Calculated properties

Q: What does r2SCAN molecular dynamics give for the recoil ejection of Hf from the surface of reconstructed, initially unterminated m-HfO2(001) with S substituting for O (11.4 per nm²) (kick along the outward normal to the Hf atom, which has 2 Hf-O and 5 Hf-S bonds to the surface and lies 1.36 Å below the highest atom, 1.06 nm² cell at 0 K, one trajectory after a recoil of 21.3 eV, the departing fragment being the kicked atoms with any ligands that hung on them, less any that have broken away)?
A: The greatest force pulling the departing fragment back is 8.21 eV/Å and the rise of the departing fragment at the greatest force is 4.84 Å.

Q: What does PBEsol ΔSCF on r2SCAN+rVV10 geometries give for a C atom (in C2HF3O2; bonded to 2 O and C, and to C of the surface) of reacted CF3COOH (turned into C3H4F3O2 (with CH3 from the slab, on Si)) on amorphous SiO2 with 2.1 OSiMe3 and 2.1 OH per nm² (coverage 0.69 per nm²) (remark: not checked against measurements; one small patch, and a learned potential made the glass; the surface is metastable, as it has a lower form; other products may be lower)?
A: The core-level C 1s binding-energy shift (relative to C bonded to 2 O and C in gaseous CF3COOH) is -2.85 eV.

Task: estimate the r²SCAN result for a Zn atom (with a share of the trapped electrons; neighbours O at 1.94 and 2.06 Å; nearest metal Zn at 2.43 Å; 2.04 Å from the defect) at interstitial H (charge -1; as a hydroxyl; nearest metals Zn at 2.0 Å, Zn at 2.3 Å, Zn at 2.5 Å, Zn at 2.5 Å and Zn at 2.8 Å) in In-Zn-O in the amorphous phase (In:Zn at. ratio 1:5) (remark: such values missed their lab check; a learned potential made the glass; it may ionize in a larger cell; metals trap two of the electrons, and in HSE06 such forms are almost never as stable as charge +1).
Answer: quadrupole coupling C_Q of ⁶⁷Zn 40.7 MHz and field-gradient asymmetry η 0.81

Q: What does harmonic transition-state theory on rev-vdW-DF2 give for the reaction chd* → cyclo[CH2CHCHCHCHCH]* + H* on Ir(111) precovered with 1.9 (MeCp) per nm² (1.61 nm² cell, chd: 1,3-cyclohexadiene) (remark: this method missed its lab check on clean surfaces' barriers; any barrier to entering the layer is left out; may be too fast, as any rise to the separated fragments isn't counted)?
A: The log10 of the reaction probability per collision from the gas (300 °C, if the layer doesn't block it) is 0.0.

Q: What does r2SCAN+rVV10 on rev-vdW-DF2 geometries give for an ordered monolayer of the thiol C10H5F17S (R-SH → RS* + ½ H2, R = 1H,1H,2H,2H-perfluorodecyl) on clean rhodium (111) surface (molecules packed at 2.68 per nm², 1 to a cell) (remark: this kind of calculation missed its lab check; such changes were mostly too negative)?
A: The change in work function on coating is -0.18 eV.

Q: What does HSE06 give for interstitial H close to the interface of Al2O3 on the In-terminated (001) surface of InAs (2.0 Å into the InAs from interface 2, the lower cation-terminated (001) face of InAs against Al2O3, bonded to 1 As at charge +1, bonded to 1 In at charge -1) (remark: one site in one model; one charge is only metastable; this method missed its lab check)?
A: The transition level above valence band of InAs (0/-1) is 0.46 eV, the transition level below conduction band of InAs (0/-1) is -0.21 eV, the transition level above valence band of amorphous Al2O3 (0/-1) is 2.28 eV and the transition level below conduction band of amorphous Al2O3 (0/-1) is 3.16 eV.

Task: estimate the DD-r2SCAN result for an oxygen interstitial in beta-gallium sesquioxide (spin state with total moment 0 μB for defect charge 0 and 1 μB for defect charge -1, metastable form of the defect at charge 0) (remark: a lower electronic state was found; one charge is never the lowest (negative U); one vibration describes it poorly; from an extrapolated curve; such values missed their lab check).
Answer: Huang Rhys factor (charge -1, from the geometry of charge 0) 140

Task: estimate the LDA on r2SCAN+rVV10 geometries result for the short-circuited TiN(111)/Pca2_1-Hf0.5Zr0.5O2(001)/TiN(111) heterostructure with each electrode terminated by its Ti plane (8 cation planes thick, ordered alloy, rock-salt TiN strained to fit the film, single domain, polarization counted from cubic fluorite, with Al in place of all the outermost cations and 1/2 O removed for each outermost cation at its top interface, polarized toward the top interface) (remark: not checked against measurements; an interface reacted).
Answer: out-of-plane electric field in the film (negative if it opposes the polarization) -1.6 MV/cm

Q: What does r2SCAN with HSE06 band edges give for a substitutional tungsten impurity at the hafnium site in hafnon (hafnium(IV) silicate) (using elemental reference phases for the atomic chemical potentials) (remark: not checked against measurements)?
A: The formation energy with Fermi level in mid gap is 7.04 eV and the most stable charge with Fermi level in mid gap is 1 e.

Q: What does PBEsol ΔSCF on r2SCAN geometries give for a substitutional silicon impurity at the aluminum site adjacent to a substitutional beryllium impurity at the aluminum site in wurtzite aluminium nitride [P6_3mc, hexagonal] (charge 0, atom: N with 1 Si at 1.74 Å, 2 Al at 1.91 to 1.92 Å and 1 Be at 2.01 Å, 1.7 Å from the defect) (remark: such values missed their lab check)?
A: The core-level N 1s binding-energy shift (relative to the perfect crystal) is 0.19 eV.